DFT results

* freestanding (100)-oriented tetragonal HfO<sub>2</sub> (P42/nmc) thin film with a thickness of 8 cation layers, planes indexed using lattice constants 3.6, 3.6, 5.2 Å, after adsorption of 1 H<sub>2</sub>O on each face of the 37 Å² cell: one-shot HSE06 on r2SCAN+rVV10 orbitals and geometries (remark: this method missed its lab check; it may have no barrier to the lower form; sensitive to the arrangement of H; only metastable; the k-mesh can miss a band edge) ionization energy from the bulk VBM at the surface with the higher vacuum level 8.59 eV, bulk-based ionization potential (IP) of the surface with lower E<sub>vac</sub> 7.49 eV
* a free-standing (111) film of 5 cation layers cut from polar orthorhombic (Pca21) ZrO2, polar axis c, with 4 H2O taken up on each face and 1 × (H⁺ taken off on the positive face and H⁺ added on the negative face) per 46 Å² cell: one-shot HSE06 on r2SCAN+rVV10 orbitals and geometries (remark: not checked against measurements; some molecules are loosely bound and turn easily; sensitive to the arrangement of H; the k-mesh can miss a band edge) IP of the P+ surface 7.07 eV, ionization potential of the negatively polarized surface 6.24 eV, E<sub>vac</sub> − E<sub>CBM</sub> at the positive polar face 1.37 eV, E<sub>vac</sub> − E<sub>CBM</sub> at the negative polar face 0.54 eV, theoretical E<sub>gap</sub> (counting any surface states) 5.70 eV
* free-standing (110)-cut membrane of rutile-structured SnO<sub>2</sub> (P42/mnm) comprising 8 cationic layers, adsorbate-free: r2SCAN+rVV10 (remark: not checked against measurements; the k-mesh can miss a band edge) VBM depth below the mean vacuum level of the two faces 7.75 eV, E<sub>ea</sub> averaged over the two sides 6.45 eV, theoretical E<sub>gap</sub> (counting any surface states) 1.31 eV
* free-standing (100) slab of monoclinic (P21/c) Hf<sub>0.5</sub>Zr<sub>0.5</sub>O<sub>2</sub> with 6 cation layers, alternating Hf and Zr planes, 1 × (2 N substituted for 3 O) per 27 Å² cell on each surface: r2SCAN+rVV10 (remark: the same calculation in HSE06 missed its lab check; the k-mesh can miss a band edge) ionization energy (IE) from the bulk VBM to the mean vacuum level of the two faces 5.95 eV
* free-standing (110)-cut membrane of rutile-structured GeO<sub>2</sub> (P42/mnm) comprising 2 cationic layers, adsorbate-free: r2SCAN+rVV10 (remark: not checked against measurements; the k-mesh can miss a band edge) VBM depth below the mean vacuum level of the two faces 8.46 eV, E<sub>ea</sub> averaged over the two sides 5.93 eV, theoretical E<sub>gap</sub> (counting any surface states) 2.53 eV
* a free-standing (0001) film of 5 cation layers cut from α (corundum, R-3c) Al2O3, indexed on a 4.8 × 4.8 × 13.0 Å cell, bare: r2SCAN+rVV10 (remark: the same calculation in HSE06 missed its lab check; the k-mesh can miss a band edge) ionization energy (IE) from the bulk VBM to the mean vacuum level of the two faces 6.81 eV
* isolated GaN(10-10) slab of 6 cation planes built from the P6_3mc wurtzite phase, clean slab with optimized in-plane lattice vectors, areas as cleaved: one-shot HSE06 on r2SCAN+rVV10 orbitals and geometries (remark: this method missed its lab check; the k-mesh can miss a band edge) ionization energy (IE) from the bulk VBM to the mean vacuum level of the two faces 6.59 eV
* isolated TiO<sub>2</sub>(112) slab of 8 cation layers cleaved from bulk anatase (I41/amd), adsorbate-free: one-shot HSE06 on r2SCAN+rVV10 orbitals and geometries (remark: not checked against measurements; the k-mesh can miss a band edge) VBM depth below the mean vacuum level of the two faces 8.86 eV
* a free-standing (100) film of 6 cation layers cut from β (C2/m) Ga2O3, indexed on a 12.2 × 3.0 × 5.8 Å cell, 2×1 cell, with 1 NH3 taken up on each face per 35 Å² cell: one-shot HSE06 on r2SCAN+rVV10 orbitals and geometries (remark: this method missed its lab check; sensitive to the arrangement of H; the k-mesh can miss a band edge) ionization energy (IE) from the bulk VBM to the mean vacuum level of the two faces 5.54 eV
* free-standing (-111) slab of monoclinic (P21/c) HfO<sub>2</sub> with 6 cation layers, bare, doped with 1 Ta for Hf and 1 N for O per 44 Å² cell, dopants in the second cation layer: one-shot HSE06 on r2SCAN+rVV10 orbitals and geometries (remark: not checked against measurements; the k-mesh can miss a band edge) ionisation potential of the dopant-side surface 7.63 eV, ionisation energy of the far face 7.49 eV, electron affinity χ on the dopant side 2.47 eV, χ (surface far from the dopants) 2.33 eV, theoretical E<sub>gap</sub> (counting any surface states) 5.16 eV
* a free-standing (10-11) film of 8 cation layers cut from hexagonal (P-3m1) La2O3, indexed on a 3.9 × 3.9 × 6.1 Å cell, bare: one-shot HSE06 on r2SCAN+rVV10 orbitals and geometries (remark: this method missed its lab check; the k-mesh can miss a band edge) ionization energy (IE) from the bulk VBM to the mean vacuum level of the two faces 3.06 eV
* a free-standing (100) film of 8 cation layers cut from rock salt (Fm-3m) MgO, at +2% biaxial strain, bare: one-shot HSE06 on r2SCAN+rVV10 orbitals and geometries (remark: this method missed its lab check; the k-mesh can miss a band edge) ionization energy (IE) from the bulk VBM to the mean vacuum level of the two faces 6.22 eV